Within DFT-r2SCAN, YZn3Al (I4mm) is found to have an avg. Bader vol. (Y) of 16.9 Å³, an avg. Bader vol. (Zn) of 19.7 Å³ and an avg. Bader vol. (Al) of 14.4 Å³.

Within DFT-r2SCAN, CaAuIn3 (I4mm) is found to have a DOS(EF) (with SOC) of 0.29 per eV per atom.

SrCdAsF (P4/nmm) was studied in DFT-r2SCAN, where its electric field gradient Vzz at As equals 3.98 ×10²¹ V/m², its EFG asymmetry (As) equals 0.00, its magnitude of e²qQ/h at the As site equals 29.9 MHz, its highest nuclear quadrupole resonance frequency of arsenic equals 15.0 MHz, its electric field gradient Vzz at F equals -0.56 ×10²¹ V/m² and its EFG asymmetry (F) equals 0.00.

Within r²SCAN+rVV10, RbHgNpTe3 (Cmcm) is found to have a shortest Hg–Te bond length of 2.79 angstrom, a shortest Np–Te bond length of 3.18 angstrom and a shortest Rb–Te bond length of 3.66 angstrom.